DFT results

Q: What does vdW-DF-cx give for Sr₂TeSe₂ (space group I4/mmm) (at 3 GPa)?
A: The average volume per atom is 28.1 Å^3/atom.

Q: What does DFT-PBEsol give for AgYF4 (space group P4/mmm) (on the lattice of AgSbF4)?
A: The effective mass of electrons is 0.55 mₑ.